Computed values

aqueous-phase reaction of NH3 with SiH(SiH3)2-SiH3 (Si cluster model) that breaks the Si-Si bond, 3 further explicit waters, etchant at 1 mol/L, direct path with no adduct
functional: LC-ωPBE-D3(BJ)/SMD//B3LYP-D4
remark: this method missed its lab check
Gibbs energy change ΔG for forming the prereaction complex from the separated reactants at 25 °C: 28.6 kJ mol⁻¹
Gibbs energy of the transition state relative to the separated reactants (Si-N forms, Si-Si breaks and H transfer, 25 °C): 160.7 kJ/mol
ΔG of the product complex vs. separated reactants (25 °C): 21.8 kJ mol⁻¹

cleavage of the Si–Si bond in the Si cluster model SiHF2-SiH3 by aqueous OH⁻, 3 further explicit waters, etchant at 1 mol/L, associative path
functional: ωB97M-V/C-PCM//B3LYP-D4
remark: this method missed its lab check
Gibbs energy change ΔG for forming the prereaction complex from the separated reactants at 25 °C: 34.6 kJ mol⁻¹
G(first intermediate, adduct) − G(separated reactants) at 25 °C: -62.4 kJ mol⁻¹
free energy of the Si–Si cleavage transition state TS2 at 25 °C relative to the reactants at infinite separation: -21.7 kJ mol⁻¹
second-intermediate free energy referenced to the free reactants (bond broken, entering group bonded to the centre, 25 °C): -30.1 kJ mol⁻¹
free energy at 25 °C of the third activated complex (2 hydrogen transfers) with the separated reactants taken as zero: -27.5 kJ mol⁻¹
ΔG of the product complex vs. separated reactants (25 °C): -183.4 kJ mol⁻¹